Computed values

HSE06 hybrid DFT predicts that CrIr (P4/mmm, #123) has an average DOS within approximately ±0.2 eV of the Fermi level of 0.470 states/eV per atom and a mean carrier speed at the Fermi energy of 6.977 10⁵ m/s.